Calculated properties

## NTi (Pm-3m, no. 221)
r2SCAN meta-GGA results
enthalpy of formation: -0.84 eV per atom
experiment: NTi (NaCl type, Fm-3m): formation enthalpy = -336 kJ/mol (298 K)

## HfO2 (Pmn2_1, no. 31)
r2SCAN meta-GGA results
enthalpy of formation: -3.80 eV per atom
experiment: HfO2 (phase not stated): formation enthalpy = -1120 kJ/mol (298 K)

## MgCr2B6 (Immm)
r2SCAN meta-GGA results
enthalpy of formation: -0.24 eV per atom

## Ge3Na2P3 (C2/m, no. 12)
r2SCAN meta-GGA results
enthalpy of formation: -0.32 eV per atom

## RhRuSbZn (P4/nmm, no. 129)
r2SCAN meta-GGA results
enthalpy of formation: -0.28 eV per atom

## Cs4PdSn4 (I222, no. 23)
r2SCAN meta-GGA results
enthalpy of formation: -0.40 eV per atom

## BaNi2P4 (I4/mmm, no. 139)
DFT (PBE) results
enthalpy of formation: -0.69 eV per atom

## Bi2I3Ir (C2/m, no. 12)
r2SCAN+rVV10 results
enthalpy of formation: -0.20 eV per atom

## B10Mg3V2 (Cmmm, no. 65)
DFT (PBE) results
enthalpy of formation: -0.36 eV per atom

## Au2Th (P6/mmm, no. 191)
r2SCAN+rVV10 results
enthalpy of formation: -0.76 eV per atom

## NOPa (F-43m, no. 216)
r2SCAN+rVV10 results
enthalpy of formation: -3.06 eV per atom

## Ag2MnTe2 (Cc, no. 9)
r2SCAN meta-GGA results
enthalpy of formation: -0.27 eV per atom

## thortveitite-type Mn2O7P2
r2SCAN meta-GGA results
enthalpy of formation: -2.34 eV per atom

## Cd2K2O3 (P2_1/c, no. 14)
DFT (PBE) results
enthalpy of formation: -1.12 eV per atom

## hollandite Cr4KO8
r2SCAN meta-GGA results
enthalpy of formation: -2.27 eV per atom

## Mn4S5Zn (P3m1, no. 156)
r2SCAN+rVV10 results
enthalpy of formation: -1.07 eV per atom